First-principles data

r2SCAN+D3(BJ) predicts that neutral antisite As on the Se sublattice (AsSe) in monoclinic La4BiAs2Se (P2/m) (32-atom cell, μi = μi(pure element)) has a formation energy of 1.06 eV.
DFT-PBEsol predicts that a P dopant on a Te site (PTe) (site 1 of 2) in monoclinic Cu2CdGeSTe3 (Cm) (substituted fraction x = 1/12) has a substitution energy of 0.51 eV.
r2SCAN+D3(BJ) gives a freestanding sheet of hexagonal Ni2SnTe2 (P63/mmc) (1 layer thick) a density of states within about 0.2 eV of the Fermi level of 0.500 states/eV per atom.
GAM predicts that SC16 GaAs (Pa-3) has a calculated gap between filled and empty levels of 0.000 eV.
DFT-PBEsol gives an Al dopant on a B site (AlB) in tetragonal BaIr2BP (I4mm) (substituted fraction x = 1/5) a substitution energy of -0.29 eV.
DFT-PBEsol gives monoclinic MgBi2 (C2/m) a lattice constant a of 11.37 Å, a lattice constant b of 3.423 Å, a lattice constant c of 9.561 Å, a density of 8.776 g/cm³, a mean distance to the nearest neighbour of 3.077 Å and a β of the conventional cell of 115.9 °.
HSEsol predicts that a (100)-oriented tetragonal NaAcPb2S4 surface (I4/mmm) (14.8 Å thick) has an electron affinity of 3.09 eV.
MACE-MPA-0 (machine-learned potential) gives a neutral B vacancy defect (VB) in tetragonal Mg3BN3 (P4/mmm) (56-atom cell, μi = μi(pure element)) a formation energy of 3.77 eV.